Simulation summary

compound  symmetry  case  theory  remark  result
TiSi2NbC4  P3m1  neutral vacancy on the titanium sublattice, 32-atom cell  r²SCAN  -  DOS near EF (about ±0.4 eV) 0.312 states/eV per atom
Sc4SbTe3S  Cm  -  r²SCAN  -  DOS near EF (about ±0.4 eV) 0.330 states/eV per atom; enthalpy of mixing ΔH_mix from the C2/m end members Sc4SbTe4 and Sc4SbS4 21.11 meV per atom
ZrTi2TaN4  P2/m  F substituting for N (next to 2 Ta, 3 Ti and 1 Zr), 1 in 16  BEEF-vdW  -  DOS near EF (about ±0.4 eV) 0.406 states/eV per atom
VRu2Ga  P42/mmc  -  LDA (VWN)  -  DOS near EF (about ±0.4 eV) 0.498 states/eV per atom
A15 AuTi3  -  cobalt-for-gold substitution, 25% Co  vdW-DF-cx  -  DOS near EF (about ±0.4 eV) 1.234 states/eV per atom
RhIr3Sr2  R-3m  -  r²SCAN  -  DOS near EF (about ±0.4 eV) 0.921 states/eV per atom
GaMgAu2Y4  C2/m  -  N12  -  DOS near EF (about ±0.4 eV) 0.916 states/eV per atom
Pt12Te15I  R3m  -  GGA-PBEsol  -  DOS near EF (about ±0.4 eV) 0.345 states/eV per atom
A15 AuV3  -  germanium-for-gold substitution, 1 in 8  r²SCAN  -  DOS near EF (about ±0.4 eV) 1.210 states/eV per atom
RbO8  P4/mmm  -  HSE06+D3(BJ)  -  DOS near EF (about ±0.4 eV) 0.296 states/eV per atom
MoTa4S3Se7  R3m  neutral vacancy on the selenium sublattice (site 6 of 7), 45-atom cell  v2-sregTM  -  DOS near EF (about ±0.4 eV) 0.511 states/eV per atom
InPtSr  Pnma  -  r2SCAN-L  -  DOS near EF (about ±0.4 eV) 0.520 states/eV per atom
BaNi4Au8  I4/mmm  neutral Ni-on-Au antisite (14-fold site), 26-atom cell  GGA-PBEsol  doubtful: it relaxed to a cell whose proportions differ from the given one's by over 8%  DOS near EF (about ±0.4 eV) 0.936 states/eV per atom
Ir4Ba3Ge16  Fmmm  strontium-for-barium substitution (18-fold site), 1 in 6  r²SCAN  -  DOS near EF (about ±0.4 eV) 0.422 states/eV per atom
anti-CdI2-type tantalum hemicarbide  -  rhenium-for-tantalum substitution, 1 in 18  AM05  -  DOS near EF (about ±0.4 eV) 0.316 states/eV per atom
Ag3Au2La3  P-62m  neutral interstitial hydrogen, 24-atom cell  HSE06  -  DOS near EF (about ±0.4 eV) 0.571 states/eV per atom